Task: estimate the PBEsol result for BaTiO3 (space group Amm2) (-1.5% biaxial strain in the (010) plane).
Answer: distance from barium to the furthest atom in its first coordination sphere 2.868 Å and strain perpendicular to the (010) plane 0.711 %